Computed values

Task: estimate the EAM (force field) result for cubic Ta-Mo-Au compound Ta2MoAu (Fm-3m).
Answer: volume 18.0 Å³ per atom

Q: What does PBEsol give for orthorhombic barium zinc oxide Ba2ZnO3 (Pnma) (remark: without LO-TO splitting)?
A: The highest zone-center phonon frequency is 483 cm⁻¹.

Task: estimate the r²SCAN result for monoclinic indium gallium phosphide InGa2P3 (C2/m).
Answer: formation energy -0.31 eV per atom

Task: estimate the PBEsol result for tetragonal magnesium cadmium mercury sulfide MgCd2HgS4 (I-42m) (remark: doubtful: two programs disagree under PBEsol).
Answer: mean lattice thermal conductivity at 300 K 3.027 W/(m K), lattice thermal conductivity along the c axis at 300 K 2.559 W/(m K) and mean lattice thermal conductivity at 300 K with a single isotope of each element 3.066 W/(m K)

Task: estimate the PBEsol+D3 result for t-elemental selenium ((11-20) in-plane biaxial strain of +1.6%) (remark: doubtful: it relaxed to a cell whose proportions differ from the given one's by over 8%).
Answer: energy relative to the unstrained cell 3.228 meV/atom and mean in-plane stress, positive in tension 1.471 GPa

Task: estimate the HSE06 result for rhombohedral lithium calcium silver bromide LiCa2AgBr6 (R3) (ε = +4.5% along [1-100], all other strain components zero).
Answer: calculated band gap 4.48 eV

Task: estimate the r²SCAN+D3(BJ)-ATM result for orthorhombic Ga5BSb6 (Pmm2).
Answer: volume 26.5 Å³ per atom

Q: What does r²SCAN give for tetragonal Sr2MnO2Cl2 (I4/mmm) (uniaxial strain ε = -0.8% along [001])?
A: The volume is 18.5 Å³ per atom.

Task: estimate the MACE-MPA-0 (machine-learned potential) result for Ge3Si7 (R3m) (+1.5% biaxial strain in the (0001) plane, other dimensions held).
Answer: energy relative to the unstrained cell 5.841 meV/atom and mean in-plane stress, positive in tension 2.833 GPa

Task: estimate the MACE-MPA-0 (machine-learned potential) result for In3BN4 (P-43m).
Answer: shear modulus (Hill average) 64.26 GPa, Young's modulus (Hill average) 170.4 GPa, elastic constant C11 224.2 GPa, elastic constant C12 132.1 GPa, elastic constant C44 80.35 GPa and Poisson's ratio (Hill average) 0.326

Task: estimate the r²SCAN result for trigonal cesium calcium lanthanum iodide CsCaLaI6 (P312) (remark: without LO-TO splitting).
Answer: highest zone-center phonon frequency 181 cm⁻¹

Task: estimate the HSE06 result for monoclinic CaLaZnTaO6 (Cm) (remark: doubtful).
Answer: hole mass (harmonic mean over directions) 0.705 m_e

Q: What does PBEsol give for tetragonal Li2Be2PAs (P4mm)?
A: The bulk modulus is 60 GPa.

Task: estimate the r²SCAN result for cubic Ni2P (dinickel phosphide) (Fm-3m).
Answer: formation energy -0.52 eV per atom
In the lab, Ni2P (P-62m) shows a formation enthalpy of -44 kcal/mol (298 K).

Task: estimate the CAM-B3LYP result for monoclinic Cu2Al2SeTe3 (C2).
Answer: calculated band gap 4.70 eV

Task: estimate the r²SCAN result for Lu6WS12 (R-3) (remark: doubtful).
Answer: mean electron effective mass 0.84 electron masses